Computed values

crystal & symmetry & case & method & remark & result \\
\hline
CaHgPb & P6$_3$/mmc & crystal structure from r2SCAN & HSE06 + Boltzmann transport with a constant mean free path & not checked against measurements & transverse orbital magnetoresistance Δρ/ρ at Bλ = 100 T nm (averaged over three axes) 2.9 %; transverse orbital magnetoresistance Δρ/ρ at Bλ = 1000 T nm (averaged over three axes) 57 %; orbital Δρ$_∥$/ρ$_0$ averaged over three axes at Bℓ = 100 T·nm 0.82 %; orbital Δρ$_∥$/ρ$_0$ averaged over three axes at Bℓ = 1000 T·nm 11 % \\
the reaction Si2Cl6* → 2 SiCl3* on Ni-terminated δ-Ni2Si(100) (axes b < a < c) & - & - & r2SCAN+rVV10//rev-vdW-DF2 & not checked against measurements & reaction energy relative to isolated adsorbed species, without coadsorbate interactions -2.19 eV \\
splitting of chemisorbed SiFCH₃ into adsorbed SiCH₃ and a fluorine adatom on Si-terminated NiSi₂(111) & - & - & harmonic transition-state theory on optB88-vdW//rev-vdW-DF2 & the same calculation in rev-vdW-DF2 missed its lab check on barriers & log₁₀ of the forward rate constant k$_f$ (s⁻¹) at 200 °C 6.6; log₁₀ of the forward rate constant k$_f$ (s⁻¹) at 300 °C 7.6; log₁₀ of the forward rate constant k$_f$ (s⁻¹) at 400 °C 8.3; base-10 logarithm of the per-site reverse rate constant in s⁻¹ at 300 °C and unit coverages 5.5 \\
oxygen-deficient antipolar Pbca Hf$_{0.5}$Zr$_{0.5}$O$_2$ with cation fractions of 3.12% Al and 3.12% Ga compensated by vacancies at 1.56% of the oxygen positions & - & σ = 0, single SQS configuration, Hf$_{15}$Zr$_{15}$AlGaO$_{63}$ & HSE06 on r2SCAN+rVV10 geometries & not checked against measurements & calculated VBM–CBM gap (counting any defect levels) 5.30 eV \\
reaction 1/3 [CuCl]3(g) + 1/3 NH3(g) → Cu(s) + 1/6 N2(g) + HCl(g) & - & - & r2SCAN+rVV10//rev-vdW-DF2 & this method missed its lab check, putting depositions too far uphill & ΔE$_{el}$ for the reaction -0.01 eV; Gibbs free energy change at 200 °C for gaseous reactants and products each at 1 bar -0.35 eV; Gibbs free energy change at 300 °C for gaseous reactants and products each at 1 bar -0.41 eV; Gibbs free energy change at 400 °C for gaseous reactants and products each at 1 bar -0.46 eV \\
amorphous InGaZnO$_4$ (a-InGaZnO$_4$) & - & O atom (bonded to 2 In and 1 Ga; 3.66 Å from the defect) at an O vacancy (charge +2; the missing O was bonded to 1 In, 1 Ga and 1 Zn; nearest metals In at 1.7 Å, Zn at 2.1 Å, Zn at 3.0 Å, Ga at 3.1 Å and Ga at 3.4 Å) & r2SCAN & such values missed their lab check; a learned potential made the glass; includes a lasting rearrangement of the glass & C_Q (e²qQ/h) of ¹⁷O 5.45 MHz; asymmetry parameter of the nuclear quadrupole interaction 0.85 \\
a-Al$_2$O$_3$ with a surface OH coverage of 7.2 per nm² & - & reaction O-H* + MoOF4 → O-MoOF3* + HF at a full inhibitor layer of aniline (bound by aniline + OH* → C6H6N* + H2O; 4.5 per nm²), less one molecule per cell,, 1.11 nm² surface unit cell & rev-vdW-DF2//r2SCAN+rVV10 & not checked against measurements; one patch of a glass that a learned potential made; other bonds change too; the slab has a lower form & overall energy change of reaction from isolated reactants to isolated products -0.23 eV \\
gaseous P(SH) & - & name: (sulfanyl)phosphorus & PBE0-D3(BJ)//ωB97X-D3(BJ) & not checked against measurements; a ground state's spin is unsure & vertical IP 8.48 eV; IP_ad 8.36 eV; vertical electron affinity (VEA) 1.21 eV; adiabatic electron affinity (AEA) 1.29 eV \\
gaseous SeOF⁻ & - & singlet, anion of: fluorooxoselenium & ωB97X-D3(BJ) & - & harmonic wave number ν̃ of vibration 1 of 3 in order of increasing energy 259 cm-1; harmonic wave number ν̃ of vibration 2 of 3 in order of increasing energy 499 cm-1; harmonic wave number ν̃ of vibration 3 of 3 in order of increasing energy 880 cm-1 \\
Mg at the [1$\bar{1}$0]-tilt Σ3 (111) symmetric grain boundary in bcc Mo & - & Mo-site substitution, solute areal density 5.82 nm⁻² & r2SCAN & - & shortest Mg-Mo contact 2.87 Å; Bader charge on the magnesium solute 1.55 e; normal expansion relative to the clean grain boundary 0.07 Å \\
bare W(110) slab & - & reaction [C2H3O2]* + Mo(PhEt)2 → [C2H3O2]Mo(PhEt)* + PhEt (Mo(PhEt)2 = bis(ethylbenzene)molybdenum) at a full inhibitor layer of acetic acid (bound by AcOH → C2H3O2* + ½ H2; 7.4 per nm²), less one molecule per cell,, 10 Pa gas pressure, 1.48 nm² cell & transition-state theory on r2SCAN+rVV10 & not checked against measurements; from a constrained structure, not a true saddle; the top may be a constrained point on the way into the layer; the true top may be higher; with estimated vibrations & log10 of the site-normalized net reaction rate in s⁻¹ at 150 °C, with competing channels neglected -32.0; log10 of the site-normalized net reaction rate in s⁻¹ at 250 °C, with competing channels neglected -26.5; log10 of the site-normalized net reaction rate in s⁻¹ at 350 °C, with competing channels neglected -22.7 \\
amorphous ternary oxide containing indium and gallium in a mole ratio of 2 to 1 & - & O atom (neighbours Ga at 1.89 Å (which has 4 O), Ga at 2.02 Å (5 O), In at 2.19 Å (7 O), In at 2.23 Å (6 O)), quenched structure 2, no defects & r2SCAN & not checked against measurements; a learned potential made the glass & initial-state oxygen 1s core-electron binding energy minus its mean value in the film without defects 0.67 eV \\
rocksalt-structured Ga$_{0.75}$Sc$_{0.25}$N with substitutional B at a cation fraction of 2.08% & - & σ = 0, single SQS configuration, Ga$_{35}$Sc$_{12}$BN$_{48}$ & PBEsol & the same calculation in HSE06 missed its lab check & calculated VBM–CBM gap (counting any defect levels) 1.56 eV \\
Si(OH)$_2$F–OSiH$_3$ + H$_3$O⁺(aq) (Si–O acid hydrolysis, SiO$_2$ cluster model) & - & 1 further explicit water, etchant at 1 mol/L, associative path & ωB97M-V/C-PCM//B3LYP-D4 & this method missed its lab check; the change with temperature is unreliable; a structure keeps a stray imaginary mode; with so few waters the separated reactants lie too high, so the etchant seems too reactive & lg(k/s⁻¹) per bond from Eyring theory at 80 °C and c(etchant) = 1 mol/L 0.0; lg(k/s⁻¹) per bond from Eyring theory at 160 °C and c(etchant) = 1 mol/L 1.0 \\
m-HfO$_2$(001) surface hydroxylated with 7.6 bridge-bonded OH per nm² & - & reaction O-H* + ZrCp(NMe2)3 → O-Zr(C5H5)(NMe2)2* + HNMe2 (first ligand exchange), surface cell area 1.06 nm² & r2SCAN+rVV10 & this method missed its lab check on barriers; a lower path may exist; crowded by its periodic images; includes a rearrangement after desorption & energetic span of the reaction path, desorption included (largest rise from any state to a later one) 0.22 eV \\
a shorted capacitor of wurtzite Ga0.67Sc0.33N (0001) between Pt(111) electrodes & - & 8 cation planes thick, ordered alloy with zigzag chains of the rarer cation, fcc Pt strained to fit the film, abrupt single-domain model & r2SCAN+rVV10 & not checked against measurements & internal electric field along the film normal (positive along the polarization) 1.5 MV/cm \\
Si$_{42}$C$_{10}$O$_{64}$ model of amorphous silicon oxycarbide containing 9 at.% carbon and no hydrogen & - & one H2 molecule, at one cell's lowest site, centred 3 Å from the nearest atom of the undisturbed glass, closest contacts H to O 2.71 Å and H to O 2.94 Å, at rest & r2SCAN+rVV10 & the glass is a bond-switching model & harmonic vibrational frequency of the guest's highest mode with the glass atoms frozen 4350 cm-1; 2nd highest harmonic frequency of the guest (host atoms fixed) 300 cm-1; guest harm. vib. freq. (3rd highest, glass fixed) 240 cm-1; 4th highest harmonic normal-mode frequency of the gas species with the glass network fixed 220 cm-1; 5th highest harmonic normal-mode frequency of the gas species with the glass network fixed 150 cm-1; 6th highest harmonic normal-mode frequency of the gas species with the glass network fixed 130 cm-1 \\
cubic yttrium oxide & Ia$\bar{3}$ & point defect Nb$_\text{Y}$, at the 8a Wyckoff position with 6 O nearest neighbours, average distance 2.28 Å & r2SCAN & the spin is unsure & Nb local moment for q = -1 (PAW sphere) 1.97 Bohr magnetons \\
disordered RuO$_2$/Ru(0001) with 3.8 OH nm⁻², a stand-in for ruthenium's native oxide & - & HfCl4 adsorbed, 1.57 nm² surface unit cell & RPBE//r2SCAN+rVV10 & not checked against measurements; includes a change of the surface's moments; its electronic state is in doubt; one patch of a glass that a learned potential made & ΔE$_{ads}$ for the molecularly adsorbed state (negative = stable) -0.05 eV \\
Sc-doped wurtzite GaN with Sc on 33.3% of cation sites & - & (0001) epitaxial film, 0% biaxial strain, alloy modeled by one Ga$_{32}$Sc$_{16}$N$_{48}$ SQS & r2SCAN+rVV10 & - & ECN of Ga 4.0; mean bond length at Ga sites 1.959 Å; ECN of Sc 4.0; mean bond length at Sc sites 2.077 Å; ECN of N 3.9; mean bond length at N sites 1.991 Å \\
scandium substituted for aluminum at the coincidence interface of Al$_3$Sc(111) and oxygen-terminated alpha-quartz SiO$_2$(0001) & - & substituting on the most open Al site, one antisite atom per 0.87 nm², matched at 3:4 surface cells, rotated by 30°, SiO2 strained by 1.7% and 1.7% & r2SCAN & not checked against measurements; an idealized interface, with no sites tried inside the SiO2; the partner has distorted; a lower structure may exist & segregation energy relative to a substitutional site in bulk Al$_3$Sc (negative = favorable segregation) -0.24 eV \\
Ru(acac)3 adsorbed on β-Si3N4(0001) with 6.0 NH2 and 6.0 NH per nm² & - & coverage 0.67 per nm², intact & ωB97M-V//r2SCAN+rVV10 & not checked against measurements & adsorption energy (negative if bound) -1.09 eV \\
a-In–Ga–Zn–O with cation ratio In:Ga:Zn = 5:1:6 & - & Ga atom (bonded to 4 O at 1.82 to 1.89 Å), quenched structure 1, no defects & r2SCAN & such values missed their lab check; a learned potential made the glass & ⁷¹Ga quadrupole coupling constant (C_Q) -20.0 MHz; asymmetry parameter of the nuclear quadrupole interaction 0.25 \\
transition state for the gas-phase abstraction reaction WCl$_5$ + CH$_3$ → WCl$_4$ + CH$_3$Cl & - & via the spin-triplet route & ωB97X-D3(BJ) & - & magnitude of the imaginary vibrational frequency 416 cm-1; W–C bond length (additional bond between the reactants) 3.97 Å; MBO of the extra W–C bond between the two reactants 0.14; sum of Hirshfeld charges on the atoms of the first reactant -0.06 e; net spin population on the first reactant fragment 1.25 \\